We ran RPBE//rev-vdW-DF2 on CH3CH(CH3)OH* → CH3CH(CH3)O* + H* on Ru(0001) precovered with 2.9 PF3/nm² (A = 1.02 nm²) (remark: any barrier to entering the layer is left out) and found that its apparent activation energy relative to the gas-phase reactant is 0.96 eV.
When N on P's site next to Si on Ga's site in zinc-blende GaP (F-43m) (charge 0, spin 1/2, about Cs symmetry, nucleus: P with 4 Ga at 2.36 to 2.38 Å, 6.13 Å from the atom with the most spin, mean of 2 alike) is calculated with r2SCAN on HSE06 geometries (remark: probably depends on the cell's size), the Voronoi spin population of the atom is 0.015 electrons.
When an O atom (of a hydroxyl; neighbours In at 2.14 Å (which has 6 O), In at 2.25 Å (6 O), In at 2.30 Å (6 O); H at 0.989 Å; 0.99 Å from the defect) at interstitial H (charge +1; as a hydroxyl; nearest metals In at 2.4 Å, In at 2.6 Å, In at 2.7 Å, In at 2.8 Å and In at 3.1 Å) in amorphous In-Ga-Zn oxide (In:Ga:Zn = 10:1:1) is calculated with r2SCAN meta-GGA (remark: not checked against measurements; a learned potential made the glass; without the cell's charged background, about 0.2 eV higher per unit of positive charge; with the core hole its sign may differ), the O 1s BE shift (initial state only) vs. mean O BE of the defect-free film is 1.18 eV and the defect-induced initial-state shift in the O 1s binding energy of the same atom is 1.21 eV.
When a C atom (in C2H4; bonded to 2 H and C, and to Pt of the surface; one of 2 alike) of the adsorbed product of the step Et* → CH2=CH2* + H* (earlier: Et is adsorbed alone) on clean Pt(111) surface (adsorbate coverage of 0.94 per nm²) is calculated with r2SCAN+rVV10 (remark: the program warned about the relaxation's electronic state; the product may have lower forms), the d(C–H) is 1.09 Å, the r(C-C) is 1.48 Å, the C–Pt bond length to the surface is 2.09 Å and the vertical distance above the highest heavy atom of the adsorbate-free surface is 2.2 Å.
We ran r2SCAN meta-GGA on Ir migration by the vacancy mechanism in ZrC (Fm-3m) (on C's site, paired with a vacancy of C, rich limits set by the pure elements or spontaneous vacancies, ignoring other compounds) (remark: this method missed its lab check; diffusion in real samples may be far faster) and found that its activation energy of diffusion with equilibrium vacancies, Zr-rich is 2.45 eV and its activation energy of diffusion with equilibrium vacancies, C-rich is 3.59 eV.
When a Si atom (bonded to 1 H at 1.48 Å, 2 Si at 2.32 to 2.33 Å and 1 Ge at 2.38 Å; bonded to the added H; 1.6 Å into the Si0.75Ge0.25 from the Si0.75Ge0.25/SiO2 interface at the channel's upper face) at a Si vacancy with added 2 H (charge -1; spin moment 1 μB; 2.5 Å into the Si0.75Ge0.25 from the Si0.75Ge0.25/SiO2 interface at the channel's upper face) in a stack of HfO2/SiO2 on Si0.75Ge0.25(001) strained to Si is calculated with HSE06 hybrid DFT (remark: one small model of the interface; the alloy is an ordered stand-in), the net charge on Si from ground-state IAO population analysis is 0.04 e.
When the reactant complex of the gas-phase oxidative addition Ir(hfac)(CO) + HI → IrH(hfac)I(CO) (singlet; hfac: hexafluoroacetylacetonate) is calculated with ωB97X-D3(BJ), the scissile I–H bond distance is 1.62 Å, the Mayer bond order of the I–H bond broken in the reaction is 0.95, the d(Ir–I) for the bond formed by the reaction is 2.56 Å, the Mayer bond order of the Ir–I bond formed in the reaction is 0.67, the d(Ir–H) for the bond formed by the reaction is 3.18 Å and the Mayer bond order of the Ir–H bond formed in the reaction is 0.00.
We ran HSE06 hybrid DFT on a substitutional nitrogen dopant next to a substitutional indium dopant in Ge-I (at the measured lattice, charge -1, spin 1/2, about C3v symmetry, nucleus: Ge with 1 N at 2.06 Å and 3 Ge at 2.49 to 2.51 Å, with the most spin, mean of 3 alike) (remark: the cell is far too small for this state; sensitive to the k-mesh; the isotropic part lacks core polarization) and found that its ⁷³Ge hyperfine principal value A1 (ordered by increasing magnitude) is -66.2 MHz, its ⁷³Ge A-tensor principal component (second largest in magnitude) is -66.3 MHz and its ⁷³Ge A-tensor eigenvalue of largest magnitude is -73.3 MHz.
We ran HSE06 on r2SCAN+rVV10 geometries on 2H-MoSe2 (P63/mmc) with Ru on 4.17% of the Mo sites (6.7×10²⁰ cm⁻³) (bulk layered crystal, periodic array of neutral dopants, at the undoped r2SCAN+rVV10 lattice, site symmetry mm2, no spin-orbit coupling) (remark: not checked against measurements) and found that its computed undoped host band gap is 1.387 eV.
When substitutional Ge on the W site in amorphous WSi2 (sample mean, one value per site) is calculated with RPBE on r2SCAN geometries (remark: not checked against measurements; a learned potential made the glass; some hops differ from the host atom's; only 2 sites gave a value; sites were chosen for an easy hop of the host's atom), the binding energy to a neighboring W vacancy (positive = attractive) is 0.35 eV.
We ran r2SCAN on HSE06 geometries on Cl on O's site next to Y on Zr's site in monoclinic ZrO2 (P21/c) (charge -1, spin 1/2, on the O site with 3 Zr at a mean 2.09 Å, about C1 symmetry, nucleus: Y with 6 O at 2.16 to 2.35 Å and 1 Cl at 2.67 Å, part of the defect, 3.65 Å from the atom with the most spin) (remark: hardly checked against measurements for such a metal; the isotropic part lacks core polarization) and found that its A_iso(⁸⁹Y) is 0.35 MHz and its A_dip(⁸⁹Y) (A∥ = A_iso + 2A_dip) is 0.06 MHz.
When the reaction Sc(N(CH3)2)3* → Sc(CH3NCH2)(N(CH3)2)2* + H* on Sc/Si-terminated ScSi(010) (axes c < a < b) is calculated with harmonic transition-state theory on RPBE//rev-vdW-DF2 (remark: the barrier may be too low, as DFT didn't follow the whole path), the log10 of the forward rate constant in s⁻¹ at 200 °C is 4.7, the log10 of the forward rate constant in s⁻¹ at 300 °C is 6.1, the log10 of the forward rate constant in s⁻¹ at 400 °C is 7.0, the log10 of the backward rate constant in site⁻¹ s⁻¹ at 300 °C and unit coverages is 0.9 and the log10 of the reaction probability per incident gas molecule at 300 °C is 0.0.
We ran r2SCAN meta-GGA on an additional nickel atom in the amorphous AlN matrix (charge state -1, EF at midgap, averaged over the lowest-energy site of each cell) (remark: not checked against measurements; a learned potential made the glass; charge or spin leaves the guest in some cells) and found that its dissolution energy relative to bulk Ni is 2.02 eV and its solution energy relative to an isolated Ni atom is -2.57 eV.
We ran r2SCAN+rVV10 on the reaction SiH2Cl2(g) + H* → SiH2Cl* + HCl(g) (exchange with a surface group; the molecule's Si atom gives one of its own H atoms to the leaving group, and takes the surface's) at a surface Sn atom next to Ge on Ge(001)-(2×1)-H surface (surface supercell of 2.56 nm²) (remark: not checked against measurements) and found that its activation energy from the adsorbed state is 1.54 eV, its apparent barrier referenced to separated reactants is 1.27 eV, its reverse activation energy from an intermediate is 1.39 eV and its overall energy barrier including desorption (largest rise from any state to a later one) is 1.54 eV.
We ran optB88-vdW//rev-vdW-DF2 on the reaction Sc(Me-amd)3* → Sc(Me-amd)2* + Me-amd* on Al/Sc-terminated Al3Sc(111) precovered with 2.0 Me-amd per nm² (2.03 nm² cell, Me-amd: N,N'-dimethylacetamidinate) (remark: the same calculation in rev-vdW-DF2 missed its lab check on clean surfaces' barriers; the layer rearranges into a higher form than its reference, and a lower one may exist; it binds differently on the clean surface) and found that its ΔETS relative to the clean surface (gas-phase reference for both) is 2.43 eV.
When a single Mo adatom on W(110) covered by one pseudomorphic Ru layer is calculated with DFT (PBEsol) (remark: the clean slab's structure differs between functionals; the added element's arrangement is assumed), the place-exchange energy with a surface atom is 0.342 eV.
We ran r2SCAN-D4//ωB97X-D3(BJ) on the gas-phase dissociative electron attachment e⁻ + AlCl2(iPr-amd) → AlCl(iPr-amd)⁻ + Cl (iPr-amd: N,N'-diisopropylacetamidinato) (remark: not checked against measurements) and found that its 0 K thermochemical limit for the reaction is 4.52 eV.
We ran harmonic transition-state theory on r2SCAN+rVV10//rev-vdW-DF2 on the reaction Mo((CH3)3CN)2Cl* + Al(CH3)3Cl* → Mo((CH3)3CN)2(CH3)Cl* + Al(CH3)2Cl* on Mo(110) (remark: the same calculation in rev-vdW-DF2 missed its lab check on barriers; a ligand is bound by another atom than usual; the path may rise further; only an estimate, as no saddle converged; further bonds break past the saddle) and found that its log10 of the backward rate constant in site⁻¹ s⁻¹ at 300 °C and unit coverages is -1.6.
We ran optB88-vdW//rev-vdW-DF2 on the reaction SiCl4* → SiCl3* + Cl* on Rh(100) (remark: the same calculation in rev-vdW-DF2 missed its lab check; the saddle is mainly another motion than the bond's breaking; further bonds break past the saddle) and found that its energy barrier for the surface reaction from the adsorbed initial state is 0.13 eV and its apparent activation energy relative to the gas-phase reactant is -0.58 eV.
We ran r2SCAN+rVV10 on the band of the symmetric Si-C stretch of CH3 bonded to Si (mixed with the symmetric Si-O stretch of O bonded to two Si; one mode per cell) at the reacting site before the step O-SiMe3* + SiCl4 → O-SiCl3* + SiMe3Cl (earlier: SiMe3(NMe2) binds at O-H and loses NMe2 as HNMe2) on α-cristobalite SiO2(101) with 4.9 single silanols per nm² (1.6 nm² cell) (remark: not checked against measurements; less sure, as it couples to atoms that were held) and found that its absolute IR intensity A per cell (E-field perpendicular to the surface) is 5.8 km/mol.
We ran r2SCAN+rVV10 on the reaction H(g) → H(surface) on 3.3 H atoms nm⁻² on initially bare Si0.5Ge0.5(100) with p(2×2) buckled dimers (cell area 1.23 nm²) (remark: this method missed its lab check on metals; one random arrangement of the alloy) and found that its average ΔE of reaction over the coverage range from zero to the present coverage is -3.16 eV.
When the band of the Si-B stretch of BH2 bonded to two Si (the lower in wavenumber of 2 such; one mode per cell) at the reacting site after the step BH3(g) + H* → BH2* + H2(g) (at a surface Si atom) on H:Si(001)-2×1 (simulation cell of 2.4 nm²) is calculated with DFT (PBEsol) (remark: not checked against measurements; other bonds also changed, which the equation doesn't show; the product may have lower forms; rough, from few k-points), the absolute IR intensity A per cell (E ∥ surface, both directions summed) is 27 km/mol.
We ran RPBE on r2SCAN geometries on Y migration by the vacancy mechanism in TiSi2 (Cmcm) (on Ti's site, paired with a vacancy of Ti, axes a < c < b) (remark: not checked against measurements) and found that its Eb(solute–vacancy), with Eb > 0 for attraction is 0.09 eV.
When an In atom (bonded to 5 O; 2.29 Å from the defect) at an O vacancy holding one H (charge +1; as H on metal; the missing O was bonded to 4 In; nearest metals In at 2.1 Å, In at 2.3 Å, In at 2.3 Å, In at 2.5 Å and In at 3.1 Å) in a-InGaZnO (In:Ga:Zn = 3:1:1) is calculated with HSE06 on r2SCAN geometries (remark: such values missed their lab check, which had only other elements; a learned potential made the glass), the ¹¹⁵In nuclear quadrupole coupling constant (C_Q) is -315 MHz.